Computed values

We ran PBE+D3(BJ) on a neutral Bi-on-Te antisite (site 2 of 6) in BiSb3Te6 in Cm (30-atom cell, from the pure elements) and found that its defect formation energy is 0.6 eV.

When the B2 CuZn(110) surface (12.3 Å slab) is calculated with optB88-vdW, the electron work function is 4.5 eV.